DFT results

SrAgSH in P4/nmm, on the lattice of SrAgSF; BLYP; hole conductivity effective mass (directional harmonic mean): 0.957 m_0